Simulation summary

When the reaction (CH3)2NNH2* → N(CH3)2* + NH2* on Ru(0001) precovered with 2.9 tmm per nm² (1.02 nm² cell, tmm: trimethylenemethane) is calculated with optB88-vdW//rev-vdW-DF2 (remark: the same calculation in rev-vdW-DF2 missed its lab check on clean surfaces' barriers), the activation energy (Ea) relative to the adsorbed reactant state is 0.52 eV and the transition-state energy relative to that on the clean surface, both referenced to the gas phase is 1.45 eV. We ran BEEF-vdW on rev-vdW-DF2 geometries on an ordered monolayer of the thiol C6H6S (R-SH → RS* + H*, R = phenyl, H* on a surface anion) on clean GaN(10-10) (3.04 molecules/nm², 1 per cell) (remark: this kind of calculation missed its lab check; such changes were mostly too negative) and found that its WF shift vs. uncoated substrate (flat-band vacuum-level step) is -0.15 eV. We ran rev-vdW-DF2 on SiH3N(CH3)2* dissociation into SiH2N(CH3)2* and H* on Si-terminated NbSi2(10-12) with 16.3 preadsorbed F atoms per nm² (slab area 1.53 × 10⁻¹⁴ cm² per cell) (remark: this method missed its lab check on clean surfaces' barriers; the layer has a lower arrangement that the search missed; the surface itself rearranges; the layer rearranges into a higher form than its reference, and a lower one may exist; may include a further rebuilding of the surface) and found that its transition-state energy relative to the gas-phase reactant is 0.40 eV. We ran HSE06 on Zr on Al's site in Al4Sb3As (P-43m) (an ordered alloy) and found that its shortest Zr–As bond length, q = +1 is 2.62 angstrom, its Zr off-site displacement, q = +1 is 0.13 angstrom, its shortest Zr–As bond length, q = 0 is 2.65 angstrom and its Zr off-site displacement, q = 0 is 0.19 angstrom.